Simulation summary

Compound & Space group & System & Theory & Ionization energy [eV] \\
\hline
CoO$_{4}$PdZn & Imma & (110)-oriented surface, CoPdO$_{4}$-terminated, with Zn beneath, from the bulk band edges & r2SCAN & 5.89 \\